Calculated properties

Within HSE06, neutral Li(i) in trigonal RbCsTeF6 (P3) (27 atoms per supercell, pure elements as reference) is found to have a formation energy of -1.0 eV.
Within r2SCAN, neutral V(N) (site 1 of 2) in hexagonal ZnY4N3 (P63/mmc) (48 atoms per supercell, pure elements as reference) is found to have a formation energy of 4.1 eV.
Neutral I(i) in trigonal PbCa2I6 (P-31m) (27 atoms per supercell, pure elements as reference) was studied in LDA (remark: doubtful: it includes the strain energy of another functional's geometry), where its formation energy equals 0.6 eV.
Neutral V(Al) (site 1 of 9) in monoclinic Al9CuNiPt4 (Cm) (45 atoms per supercell, pure elements as reference) was studied in r2SCAN (remark: doubtful), where its formation energy equals 2.0 eV.